{"formula": "tetragonal silver aluminum selenide (AgAl5Se8)", "sg": "P-42m", "case": "p-type transport", "xc": "r2SCAN with spin–orbit coupling", "Seebeck coefficient at 900 K (doping 1e+18 per cm³) [μV/K]": 728, "Seebeck coefficient at 900 K (doping 1e+19 per cm³) [μV/K]": 530, "Seebeck coefficient at 900 K (doping 1e+20 per cm³) [μV/K]": 332, "Seebeck coefficient at 900 K (doping 1e+21 per cm³) [μV/K]": 138}
{"formula": "orthorhombic Al5P3Se3", "sg": "Pmm2", "case": "temp. 300 K", "xc": "DFT (r2SCAN)", "cubic forces at classical thermal displacements percent of harmonic": 16, "four phonon percent of heat carrying phonons scattering": 11, "tunnelling percent of conductivity": 1}
{"formula": "monoclinic Li2Sn(OH)6·2H2O", "sg": "P21/c", "xc": "r2SCAN+rVV10", "rms displacement along one axis at 0 K (Li) [Å]": 0.082, "rms displacement along one axis at 0 K (Sn) [Å]": 0.036, "rms displacement along one axis at 0 K (O) [Å]": 0.064, "rms displacement along one axis at 0 K (H) [Å]": 0.128}
{"formula": "WP2", "sg": "Cmc21", "case": "P 2p3/2 core level", "xc": "hybrid DFT (HSE06)", "binding energy from the Fermi level [eV]": 129.35}
{"formula": "rhombohedral C8H12FeK2N12", "sg": "R-3", "xc": "r2SCAN+rVV10", "highest phonon frequency [cm-1]": 3644, "highest longitudinal phonon frequency at gamma [cm-1]": 3644, "mean phonon frequency [cm-1]": 977, "Debye temperature of the mean phonon frequency [K]": 1874, "widest phonon gap [cm-1]": 1220, "zero point energy [meV/atom]": 181.7}
{"formula": "orthorhombic gallium bismuth arsenide (Ga4BiAs3)", "sg": "Amm2", "xc": "r2SCAN+rVV10", "formation energy [eV/atom]": -0.3}
{"formula": "orthorhombic silver zinc scandium fluoride (Ag2ZnScF7)", "sg": "Imm2", "case": "electron carriers", "xc": "HSE06 with spin–orbit coupling", "Seebeck coefficient at 600 K (doping 1e+18 per cm³) [μV/K]": -515, "Seebeck coefficient at 600 K (doping 1e+19 per cm³) [μV/K]": -319, "Seebeck coefficient at 600 K (doping 1e+20 per cm³) [μV/K]": -140}
{"formula": "tetragonal copper indium aluminum sulfide (Cu2InAlS4)", "sg": "I-4", "xc": "DFT (r2SCAN)", "electron Frohlich coupling": 0.319, "electron polaron binding [meV]": 13, "electron polaron mass [m_e]": 0.21, "hole Frohlich coupling": 0.882, "hole polaron binding [meV]": 35, "mean longitudinal polar phonon [meV]": 39}
{"formula": "orthorhombic B4GeO7", "sg": "Pmn21", "case": "electron carriers", "xc": "r2SCAN with spin–orbit coupling", "highest power factor over relaxation time (300 K) [×10¹⁰ W/(m K² s)]": 3.8, "highest power factor over relaxation time (600 K) [×10¹⁰ W/(m K² s)]": 9.9, "highest power factor over relaxation time (900 K) [×10¹⁰ W/(m K² s)]": 16}
{"formula": "monoclinic barium cadmium antimonide (Ba2Cd2Sb3)", "sg": "C2/m", "case": "temp. 300 K", "xc": "r2SCAN+rVV10", "lattice thermal conductivity within one 100 nm grain (a) [W/(m K)]": 0.81, "lattice thermal conductivity within one 100 nm grain (b) [W/(m K)]": 1.2, "lattice thermal conductivity within one 100 nm grain (c) [W/(m K)]": 0.91}
{"formula": "rhombohedral InSbTe3", "sg": "R3m", "xc": "r2SCAN with spin–orbit coupling", "remark": "The undoped crystal's own electrons and holes change the coefficient by 10 μV/K or more up to 10¹⁹ per cm³ at 300 K, up to 10²⁰ at 600 K and up to 10²⁰ at 900 K, and the second set's often at heavier doping and lower temperature too. Those values, of which some even have their sign reversed, hang on the overlap, and on giving electrons and holes the same relaxation time. r2SCAN can close a real gap. HSE06 gives these bands a gap of 0.12 eV", "undoped conductivity over relaxation time (a, 300 K) [×10¹⁸ per Ω m s]": 2.7, "undoped conductivity over relaxation time (a, 600 K) [×10¹⁸ per Ω m s]": 6.6, "undoped conductivity over relaxation time (a, 900 K) [×10¹⁸ per Ω m s]": 13, "undoped conductivity over relaxation time (c, 300 K) [×10¹⁸ per Ω m s]": 2.7, "undoped conductivity over relaxation time (c, 600 K) [×10¹⁸ per Ω m s]": 6.2, "undoped conductivity over relaxation time (c, 900 K) [×10¹⁸ per Ω m s]": 11}
{"formula": "inverse spinel NiFe2O4", "sg": "Imma", "xc": "r2SCAN+U", "energy above hull [meV/atom]": 0.0, "density [g/cm³]": 5.34, "lab value": "NiFe2O4 (spinel, Fd-3m): density = 5.24 g/cm³ (X-ray density)"}